Calculated properties

formula; system; method; mean nearest-neighbor separation [Å]; vertical distance between the top and bottom atoms [Å]; lattice parameter a [Å]; lattice constant b [Å]; average Te-site bond length (3 nearest neighbors) [Å]
NbWTe4; sheet; DFT-PBEsol; 2.725; 3.828; 3.528; 6.115; 2.748